Computed values

Formula & Symmetry & Method & Result \\
\hline
Ta2MnPt9 & P4/mmm & DFT-r2SCAN & 5d orbital population per Ta atom (occupied states) 3.8; Ta 5d-band center vs. E_F (occupied states) -4.62 eV; 3d orbital population per Mn atom (occupied states) 5.4; Mn 3d-band center vs. E_F (occupied states) -3.38 eV; 5d orbital population per Pt atom (occupied states) 9.0; Pt 5d-band center vs. E_F (occupied states) -4.24 eV \\
MgTi2Al2 & No. 127 & DFT-r2SCAN & 3d orbital population per Ti atom (occupied states) 3.1; Ti 3d-band center vs. E_F (occupied states) -1.37 eV; 3p orbital population per Al atom (occupied states) 2.6; Al 3p-band center vs. E_F (occupied states) -2.74 eV \\
PbBiF5 & No. 1 & DFT-r2SCAN & 6p orbital population per Bi atom (occupied states) 1.0; barycentre of the filled part of the Bi 6p band referenced to the valence band edge E_v -3.99 eV; 2p orbital population per F atom (occupied states) 5.6; barycentre of the filled part of the F 2p band referenced to the valence band edge E_v -2.61 eV \\
BaRh2Zn & No. 59 & DFT-r2SCAN & 5p orbital population per Ba atom (occupied states) 6.0; Ba 5p-band center vs. E_F (occupied states) -13.61 eV; 4d orbital population per Rh atom (occupied states) 8.6; Rh 4d-band center vs. E_F (occupied states) -2.15 eV; 3d orbital population per Zn atom (occupied states) 10; Zn 3d-band center vs. E_F (occupied states) -7.06 eV \\
Zr2Cu2Al3 & Cmcm & DFT-r2SCAN & 4d orbital population per Zr atom (occupied states) 3.1; Zr 4d-band center vs. E_F (occupied states) -1.78 eV; 3d orbital population per Cu atom (occupied states) 9.7; Cu 3d-band center vs. E_F (occupied states) -3.50 eV; 3p orbital population per Al atom (occupied states) 2.5; Al 3p-band center vs. E_F (occupied states) -2.65 eV \\
Sc4PdInGa2 & No. 166 & DFT-r2SCAN & 3d orbital population per Sc atom (occupied states) 1.8; Sc 3d-band center vs. E_F (occupied states) -2.04 eV; 4d orbital population per Pd atom (occupied states) 9.3; Pd 4d-band center vs. E_F (occupied states) -3.59 eV; 5s orbital population per In atom (occupied states) 1.2; In 5s-band center vs. E_F (occupied states) -6.27 eV \\
Cs2BaPb2S4 & No. 12 & r²SCAN+rVV10 & 5p orbital population per Cs atom (occupied states) 6.0; barycentre of the filled part of the Cs 5p band referenced to the valence band edge E_v -8.41 eV; 5p orbital population per Ba atom (occupied states) 6.0; barycentre of the filled part of the Ba 5p band referenced to the valence band edge E_v -12.04 eV; 6s orbital population per Pb atom (occupied states) 1.8; barycentre of the filled part of the Pb 6s band referenced to the valence band edge E_v -7.25 eV \\
GdYO3 & No. 62 & DFT-r2SCAN & 5d orbital population per Gd atom (occupied states) 1.2; barycentre of the filled part of the Gd 5d band referenced to the valence band edge E_v -1.86 eV; 4f orbital population per Gd atom (occupied states) 7.1; barycentre of the filled part of the Gd 4f band referenced to the valence band edge E_v -2.27 eV; 4d orbital population per Y atom (occupied states) 1.2; barycentre of the filled part of the Y 4d band referenced to the valence band edge E_v -2.00 eV \\
TlP3O9 & No. 9 & DFT-r2SCAN & 2p orbital population per O atom (occupied states) 5.0; barycentre of the filled part of the O 2p band referenced to the valence band edge E_v -2.81 eV \\
RbLu(SeO3)2 & No. 186 & DFT-r2SCAN & 4p orbital population per Rb atom (occupied states) 6.0; barycentre of the filled part of the Rb 4p band referenced to the valence band edge E_v -8.80 eV; 5d orbital population per Lu atom (occupied states) 1.3; barycentre of the filled part of the Lu 5d band referenced to the valence band edge E_v -3.33 eV; 4f orbital population per Lu atom (occupied states) 14; barycentre of the filled part of the Lu 4f band referenced to the valence band edge E_v -1.90 eV \\
C20H32Cl2CuN4O12 & No. 2 & r²SCAN+rVV10 & 2p orbital population per N atom (occupied states) 2.2; barycentre of the filled part of the N 2p band referenced to the valence band edge E_v -7.05 eV; 1s orbital population per H atom (occupied states) 0.5; barycentre of the filled part of the H 1s band referenced to the valence band edge E_v -7.00 eV; 3d orbital population per Cu atom (occupied states) 9.2; barycentre of the filled part of the Cu 3d band referenced to the valence band edge E_v -2.07 eV \\
C32H20Cu2Mo4N4O17 & No. 2 & r²SCAN+rVV10 & 2p orbital population per N atom (occupied states) 3.6; barycentre of the filled part of the N 2p band referenced to the valence band edge E_v -5.14 eV; 1s orbital population per H atom (occupied states) 0.7; barycentre of the filled part of the H 1s band referenced to the valence band edge E_v -5.98 eV; 3d orbital population per Cu atom (occupied states) 9.2; barycentre of the filled part of the Cu 3d band referenced to the valence band edge E_v -2.01 eV \\
AgHgPS4 & No. 7 & DFT-r2SCAN & 4d orbital population per Ag atom (occupied states) 9.9; barycentre of the filled part of the Ag 4d band referenced to the valence band edge E_v -2.82 eV; 5d orbital population per Hg atom (occupied states) 9.9; barycentre of the filled part of the Hg 5d band referenced to the valence band edge E_v -6.49 eV; 3p orbital population per P atom (occupied states) 2.8; 3p orbital population per S atom (occupied states) 4.7 \\
Tl3ThSb3Se8 & R-3m & r²SCAN+rVV10 & 6s orbital population per Tl atom (occupied states) 1.9; barycentre of the filled part of the Tl 6s band referenced to the valence band edge E_v -4.95 eV; 6p orbital population per Tl atom (occupied states) 1.0; 6d orbital population per Th atom (occupied states) 2.3; 5f orbital population per Th atom (occupied states) 0.6; barycentre of the filled part of the Th 5f band referenced to the valence band edge E_v -1.69 eV \\
C12H10I3N2Sb & No. 2 & r²SCAN+rVV10 & 5s orbital population per Sb atom (occupied states) 1.9; barycentre of the filled part of the Sb 5s band referenced to the valence band edge E_v -7.82 eV; 5p orbital population per Sb atom (occupied states) 2.2; barycentre of the filled part of the Sb 5p band referenced to the valence band edge E_v -3.56 eV; 5p orbital population per I atom (occupied states) 5.4; barycentre of the filled part of the I 5p band referenced to the valence band edge E_v -1.40 eV \\
PdCu14Ge & Amm2 & DFT-r2SCAN & 4d orbital population per Pd atom (occupied states) 9.4; Pd 4d-band center vs. E_F (occupied states) -3.73 eV; 3d orbital population per Cu atom (occupied states) 9.8; Cu 3d-band center vs. E_F (occupied states) -3.02 eV; 4s orbital population per Ge atom (occupied states) 1.5; Ge 4s-band center vs. E_F (occupied states) -9.43 eV \\
MgGa2As2 & No. 10 & DFT-r2SCAN & 4s orbital population per Ga atom (occupied states) 1.1; Ga 4s-band center vs. E_F (occupied states) -6.73 eV; 4p orbital population per Ga atom (occupied states) 1.9; 4s orbital population per As atom (occupied states) 1.6; As 4s-band center vs. E_F (occupied states) -11.04 eV; 4p orbital population per As atom (occupied states) 4.1 \\
Ti3O5(SeO3) & P1 & DFT-r2SCAN & 3d orbital population per Ti atom (occupied states) 2.0; barycentre of the filled part of the Ti 3d band referenced to the valence band edge E_v -3.09 eV; 4p orbital population per Se atom (occupied states) 2.1; barycentre of the filled part of the Se 4p band referenced to the valence band edge E_v -4.72 eV; 2p orbital population per O atom (occupied states) 4.8; barycentre of the filled part of the O 2p band referenced to the valence band edge E_v -2.39 eV \\
PbZn2F6 & No. 162 & DFT-r2SCAN & 2p orbital population per F atom (occupied states) 5.7; barycentre of the filled part of the F 2p band referenced to the valence band edge E_v -3.18 eV \\
Ta2CoP & Amm2 & DFT-r2SCAN & 5d orbital population per Ta atom (occupied states) 4.1; Ta 5d-band center vs. E_F (occupied states) -2.88 eV; 3d orbital population per Co atom (occupied states) 7.9; Co 3d-band center vs. E_F (occupied states) -2.13 eV; 3p orbital population per P atom (occupied states) 3.6; P 3p-band center vs. E_F (occupied states) -5.57 eV \\
YCuBi2 & No. 129 & r²SCAN+rVV10 & 6p orbital population per Bi atom (occupied states) 3.6; Bi 6p-band center vs. E_F (occupied states) -3.19 eV \\
C2H10GaN & C2/c & r²SCAN+rVV10 & 4p orbital population per Ga atom (occupied states) 1.8; barycentre of the filled part of the Ga 4p band referenced to the valence band edge E_v -0.83 eV; 2p orbital population per C atom (occupied states) 3.2; barycentre of the filled part of the C 2p band referenced to the valence band edge E_v -4.63 eV \\
sibirskite (CaBO2(OH)) & - & DFT-r2SCAN & 1s orbital population per H atom (occupied states) 0.4; barycentre of the filled part of the H 1s band referenced to the valence band edge E_v -6.51 eV; 2p orbital population per B atom (occupied states) 1.1; barycentre of the filled part of the B 2p band referenced to the valence band edge E_v -3.93 eV; 2p orbital population per O atom (occupied states) 5.1; barycentre of the filled part of the O 2p band referenced to the valence band edge E_v -2.46 eV \\
In3Te & No. 166 & r²SCAN+rVV10 & 5s orbital population per In atom (occupied states) 1.3; In 5s-band center vs. E_F (occupied states) -5.09 eV; 5p orbital population per In atom (occupied states) 1.7; 5s orbital population per Te atom (occupied states) 1.7; Te 5s-band center vs. E_F (occupied states) -11.62 eV; 5p orbital population per Te atom (occupied states) 4.2 \\